Calculated properties

## amorphous phase of In-Ga-Zn-O with 1:4:1 cation stoichiometry, O atom (bonded to 3 Ga at 1.84 to 1.95 Å), quenched structure 5, no defects
HSE06 on r²SCAN geometries results
remark: such values missed their lab check; a learned potential made the glass
quadrupole coupling C_Q of ¹⁷O: 6.01 MHz

## indium zinc oxide (amorphous, 5 In per 1 Zn), O atom (bonded to 4 In at 2.08 to 2.59 Å), quenched structure 5, no defects
HSE06 on r²SCAN geometries results
remark: such values missed their lab check; a learned potential made the glass
quadrupole coupling C_Q of ¹⁷O: 1.93 MHz

## HfF4(100), reaction Hf(tfac)2* + 2 F* → Hf vacancy + HfF2(tfac)2(g) (tfac = trifluoroacetylacetonate) at a top Hf atom (originally bonded to 6 F), 1.52 nm² cell
r²SCAN+rVV10 results
remark: not checked against measurements; a state may be metastable
desorption energy of the etch product: 4.19 eV

## rhombohedral BaTiO3, interstitial Li
HSE06 hybrid DFT results
remark: a lower state may be missing; not converged with the cell's size; the host's gap is unsure; this method missed its lab check
transition level above valence band (+1/0): 3.68 eV
transition level below conduction band (+1/0): 0.48 eV

## cubic Rh in Fm-3m, interstitial-interstitial C–H complex, supercell: 108 sites, separation: 4.67 Å, shared host neighbors: none, Rh neighbors: 6 for C, 6 for H
RPBE on rescaled r²SCAN geometries results
remark: not checked against measurements
binding energy (positive if they attract): -0.011 eV

## gaseous MoCl5(NHtBu), name: (tert-butylamido)pentachloromolybdenum
B2GP-PLYP-D3(BJ)//ωB97X-D3(BJ) results
remark: not checked against measurements; the neutral has a lower form; this method's vertical and adiabatic electronic energies are in an impossible order, so at least one is poor
adiabatic electron affinity (the anion is in loosely held pieces): 4.74 eV

## alpha-quartz SiO2 in P3221, Cd on Si's site, charge -1, spin 1/2, about C1 symmetry, nucleus: Si with 4 O at 1.60 to 1.62 Å, 3.51 Å from the atom with the most spin
PBEsol on HSE06 geometries results
remark: the isotropic part lacks core polarization
isotropic ²⁹Si hyperfine coupling a: 2.01 MHz
axial ²⁹Si hyperfine coupling b (A∥ = a + 2b): -0.35 MHz

## gas-phase silylation MoO2(acac)2 + SiH2Cl2 → MoO2(SiHCl2)(acac) + Hacac, Hacac: acetylacetone (enol), acac: acetylacetonate
r²SCAN-D4//ωB97X-D3(BJ) results
remark: not checked against measurements
activation enthalpy at 298 K (from separated reactants, singlet path): 185.3 kJ/mol

## wurtzite GaN in P63mc, Si-N pair (Si(Ga)–N(i)), charge +1, Cs symmetry, local vibrational mode: the 9th highest of 11, in a phonon gap
r2SCAN meta-GGA results
share of the mode's kinetic energy (on the defect's Si): 0.39
share of the mode's kinetic energy (on an N 1.76 Å from the defect's Si): 0.10
share of the mode's kinetic energy (on an N 1.78 Å from the defect's Si, the higher in share of 2 such): 0.09
share of the mode's kinetic energy (on an N 1.78 Å from the defect's Si, the lower in share of 2 such): 0.07
share of the mode's kinetic energy (on a Ga 1.93 Å from the defect's N): 0.06
share of the mode's kinetic energy (on the defect's N): 0.05

## non-crystalline GeSe, reaction Ge-Se + HF → Ge-F + H-Se of one molecule with one Ge-Se bond, at one 2.37 Å bond picked for a low transition state, with the attacked Ge bonded to 2 Se and 2 Ge, and the leaving Se to 2 Ge at an angle of 113° to the bond, at the transition state
r²SCAN+rVV10 results
remark: a learned potential made the glass; other bonds change too; the highest of 2 saddles; the attacked bond doesn't fully break
Bader charge of the attacked Ge: 0.72 e
Bader charge of the leaving Se: -0.19 e
Bader charge of the molecule's F: -0.80 e
Bader charge of the transferred H: 0.00 e

## non-crystalline La2Hf2O7, reaction La-O + NH3 → La-NH2 + H-O of one molecule with one La-O bond, one 2.41 Å target bond screened for a low TS and a low product, attacked La coordinated by 6 O, leaving O coordinated by 1 Hf and 2 La at 86° and 117° to the bond
PBE0-D3(BJ) on r²SCAN+rVV10 geometries results
remark: not checked against measurements; a learned potential made the glass; other bonds change too; the search is unsure in glasses with a metal; the energy may include a settling of the glass
energy of the molecule beside the bond before it reacts (relative to the free gas and the empty glass): -0.16 eV

## the reaction Ru(chd)(CO)3* → Ru(cyclo[CH2CHCHCHCHCH])(CO)3* + H* on Ru(10-15) precovered with 5.9 CO per nm², 1.69 nm² cell, chd: 1,3-cyclohexadiene
r²SCAN+rVV10//rev-vdW-DF2 results
remark: the same calculation in rev-vdW-DF2 missed its lab check on clean surfaces' barriers; the barrier may be far too high, as the path may not begin at the reactant's lowest pose
activation barrier from the adsorbed reactant: 1.57 eV

## Re_6 adsorbed on pristine β-Mo2N(001), unreacted with the surface
GGA-PBEsol results
remark: the same calculation in r2SCAN+rVV10 missed its lab check; a larger cell may hold a lower, longer shape; rests on an intact structure that is metastable against reacting with the surface
energy of the heaped or upright form less the flat-lying form: -1.11 eV

## indium zinc oxide (amorphous, 1 In per 3 Zn), O atom (neighbours Zn at 1.95 Å (which has 4 O), Zn at 2.03 Å (5 O), Zn at 2.11 Å (4 O), In at 2.19 Å (5 O); 1.75 Å from the defect) at an O vacancy (charge +2; the missing O was bonded to 1 In and 2 Zn; nearest metals Zn at 2.2 Å, In at 2.2 Å, Zn at 2.2 Å, Zn at 2.5 Å and Zn at 2.8 Å)
HSE06 ΔSCF on r²SCAN geometries results
remark: not checked against measurements; a learned potential made the glass; without the cell's charged background, about 0.2 eV higher per unit of positive charge
core-level O 1s binding-energy shift (relative to its element's mean in the defect-free film): 0.12 eV

## non-crystalline Ta3N5, reaction Ta-N + HCl → Ta-Cl + H-N of one molecule with one Ta-N bond, for cleavage of one 2 Å bond selected for a low transition-state energy, where the attacked Ta has 5 N neighbors and the departing N has 3 Ta neighbors, with angles of 113° and 137° to the bond at that N
PBE0-D3(BJ) on r²SCAN+rVV10 geometries results
remark: the same calculation in r2SCAN+rVV10 missed its lab check on reaction energies; a learned potential made the glass; other bonds change too; the search is unsure in glasses with a metal; the molecule splits at another bond first; the attacked bond doesn't fully break
reaction energy (from the free gas and the empty glass, negative if favourable): -0.50 eV

## substitutionally Se-doped InAlP2 (P-4m2, 6.25% of P sites, 1.4×10²¹ cm⁻³), long-range-ordered alloy, regularly spaced neutral dopants, constrained to the pristine r2SCAN cell, no SO coupling
r2SCAN meta-GGA results
remark: the same calculation in HSE06 missed its lab check
optical effective mass (undoped host with as many electrons in rigid bands): 0.446 m_e
unscreened plasma energy (undoped host with as many electrons in rigid bands): 2.05 eV

## all-amorphous ZrO2-on-Al2O3 stack, O atom (bonded to 3 Zr at 2.06 to 2.15 Å; 2.4 Å from the defect's centre; 1.2 Å into the amorphous ZrO2 from the interface) at an O vacancy (charge 0; 0.9 Å into the amorphous Al2O3 from the interface) in a stack
HSE06 ΔSCF results
remark: atoms' shifts narrowly missed their lab check; one small model of the interface; includes a wider rearrangement of the stack
core-level O 1s binding-energy shift (relative to the same atom without the defect): 0.53 eV

## rutile GeO2 in P42/mnm, interstitial Cu, each chemical potential set to the energy per atom of the pure element
HSE06 hybrid DFT results
remark: a lower state may be missing; not checked against measurements
formation energy with Fermi level in mid gap: 2.73 eV
most stable charge with Fermi level in mid gap: 2 e
formation energy with Fermi level at valence band top (charge +2): -1.05 eV
formation energy with Fermi level at valence band top (charge +1): 1.53 eV

## hexagonal NbSi2 in P6222, unsupported 1.13-nm-thick nanosheet with (10-11) faces, made, 29 atomic layers, symmetric Si termination, as-cut d12 = 0.67 Å to the subsurface Si layer, T = 300 K, I ∥ [11-2-3]
r2SCAN meta-GGA results
remark: not checked against measurements; partly reconstructed from the ideal cut
ballistic conductance per width: 3.37 G₀/nm
ballistic conductance per cross-sectional area: 0.230 ×10¹⁵ S/m²
ratio to the bulk's ballistic conductance per area: 0.626
ratio to the bulk's conductivity (at the same constant relaxation time): 0.294

## excess fluorine atom in a-W2C, one structural model, bottleneck (highest saddle) of the easiest percolating pathway, distances to W: 1.98, 2.07, 2.11 Å, zero-point energy neglected
RPBE on rescaled r²SCAN geometries results
remark: not checked against measurements; the glass itself settled at a site, which makes this unsure; a most stable site has a host atom moved to another place, and a lower one may have been missed; the search's rougher settings may have chosen the wrong site or path; the chain of hops may not join up in DFT; for H in metallic glasses such barriers are mostly above the measured ones; a learned potential made the glass
activation energy of diffusion: 3.02 eV

## Ga3AlP4 in P-43m, Hf on Ga's site, an ordered alloy, with the pure elements as reservoirs
HSE06 hybrid DFT results
remark: a hybrid suits this metal reservoir poorly; not checked against measurements
formation energy with Fermi level in mid gap: 0.65 eV
most stable charge with Fermi level in mid gap: 1 e
formation energy with Fermi level at valence band top (charge +1): -0.49 eV
formation energy with Fermi level at valence band top (charge 0): 1.12 eV

## the reaction H2O* → OH* + H* on Ir(111) precovered with 1.9 (Cp) per nm², 1.61 nm² cell
RPBE//rev-vdW-DF2 results
remark: not checked against measurements; the layer rearranges into a lower form than its reference; the layer has a lower arrangement that the search missed
reaction energy (each species adsorbed separately): 0.19 eV

## non-crystalline GeS2, reaction S-S + HBr → S-Br + H-S of one molecule with one S-S bond, bond with min. ETS among those tested
r²SCAN on r²SCAN+rVV10 geometries results
remark: barely checked against measurements; a learned potential made the glass; probably about 0.2 eV too low, to judge by coupled cluster on molecules
activation barrier (from the molecule's lowest state beside the bond): 1.06 eV

## exchange reaction SnCl2(g) + SiF4(g) → SnClF(g) + SiClF3(g)
ωB97X-D3(BJ) results
Sn-F distance (new bond in the first product): 1.94 Å
Sn-F Mayer bond order (new bond in the first product): 0.84
Hirshfeld charge on the Sn in the first product: 0.57 e
Si-Cl distance (new bond in the second product): 2.00 Å
Si-Cl Mayer bond order (new bond in the second product): 1.28
Hirshfeld charge on the Si in the second product: 0.59 e

## pristine tungsten (100) surface, one impact of a neutral 25 eV He atom, normally incident, aimed 0.90 Å from a top-layer W atom and 1.31 Å from one 1.5 Å deep, substrate temperature 0 K, depths relative to the highest substrate atom, negative above it
r²SCAN molecular dynamics results
remark: one trajectory, not a mean
depth of the projectile (at 311.8 fs): 6.47 Å

## amorphous SiOCN network in which 11% of the atoms are hydrogen (simulation cell Si40O40N18C10H14), reaction Si-O + HBr → Si-Br + H-O of one molecule with one Si-O bond, at one 1.61 Å bond picked as typical, with the attacked Si bonded to 2 O, 1 N and 1 C, and the leaving O to 2 Si at an angle of 152° to the bond, at the transition state
r²SCAN+rVV10 results
remark: the glass is a bond-switching model; the attacked bond doesn't fully break
imaginary wavenumber with the rest of the glass held still: 220 cm-1
distance from the attacked Si to the leaving O: 1.77 Å
distance from the attacked Si to the molecule's Br: 2.80 Å
distance from the molecule's Br to the transferred H: 3.11 Å
distance from the leaving O to the transferred H: 0.98 Å

## SiH2Cl2 adsorbed on Si-terminated TaSi2(10-12) precovered with 9.2 Cl per nm², 1.53 nm² cell
rev-vdW-DF2 results
remark: this method missed its lab check on clean surfaces; the surface itself rearranges; the layer rearranges into a lower form than its reference; it may split as it lands; may include a further rebuilding of the surface; the layer is metastable
adsorption energy (negative if bound): -0.31 eV

## freestanding (111)-oriented ZrO2 thin film 5 cation layers thick, cut from the ferroelectric orthorhombic Pca2_1 phase, polar along c, 1 × (2 N in place of 3 O) on each face of the 46 Å² cell
one-shot HSE06 on r²SCAN+rVV10 orbitals and geometries results
remark: this method missed its lab check; the k-mesh can miss a band edge
ionisation energy (from the bulk band edge, polarization's positive face): 6.73 eV

## Si DB with N_2O backbonding near the Si4O5N2/Si(001) interface, 4.1 Å into the amorphous Si4O5N2 from interface 1, total charge 0, reaction: Si-H + HCl → Si-Cl + H2
r²SCAN+rVV10 + transition-state theory with a kT/h prefactor results
remark: one path at one site in one model; not checked against measurements
log10 of the zero-point-corrected forward rate per second (at 125 °C): 5.5
log10 of the zero-point-corrected forward rate per second (at 400 °C): 8.8
log10 of the zero-point-corrected reverse rate per second (at 125 °C): 4.2
log10 of the zero-point-corrected reverse rate per second (at 400 °C): 8.0

## ZnO, layered hexagonal, buckling suppressed by constraint, Si dopant on 2.08% and compensating V_cation on 2.08% of cation sites, unstressed, disorder represented by a single Zn46SiO48 quasirandom cell
GGA-PBEsol results
remark: not checked against measurements
energy relative to the wurtzite phase: 110.5 meV per formula unit

## Si(110) with a monolayer of F (one on each outermost Si atom), etch step F2(g) → F (on the site's own Si and its neighbour Si) + F (on the site's own Si), with the surface's Si-Si parted (the first reaction of F2 near the Si-Si back bond of (*Si)(*SiF)SiF2; once the site has reacted with 1 F2), 1.25 nm² surface cell
HSE06-D3(BJ)//r²SCAN+rVV10 results
remark: its k-points omit Γ, so the gap may be too wide
calculated gap of the thin slab with its surface states (before the step): 2.45 eV
highest occupied level of the slab (before the step, relative to vacuum): -7.44 eV
lowest unoccupied level of the slab (before the step, relative to vacuum): -4.99 eV
calculated gap of the thin slab with its surface states (at the transition state): 1.60 eV
calculated gap of the thin slab with its surface states (with the products adsorbed): 2.44 eV

## slab of GaN with SiO2-covered polar faces, Ga dangling bond (backed by three N) with added F (charge 0; at the interface at the Ga face (0001) of GaN; nearest its centre are F at 0.9 Å, Ga at 0.9 Å and N at 2.3 Å) in a stack
PBEsol on HSE06 geometries results
remark: atoms' shifts narrowly missed their lab check; one small model of the interface
initial-state Ga 2p binding-energy shift caused by the defect (one atom 0.9 Å from the defect's centre): -0.07 eV
initial-state N 1s binding-energy shift caused by the defect (one atom 2.3 Å from the defect's centre): 0.08 eV
initial-state N 1s binding-energy shift caused by the defect (mean over 2 atoms 2.4 Å from the defect's centre): 0.11 eV
initial-state O 1s binding-energy shift caused by the defect (one atom 2.9 Å from the defect's centre): -0.04 eV
initial-state Ga 2p binding-energy shift caused by the defect (mean over 2 atoms 3.1 Å from the defect's centre): 0.01 eV
initial-state O 1s binding-energy shift caused by the defect (one atom 3.1 Å from the defect's centre, the lower in value of 2 sorts there): -0.21 eV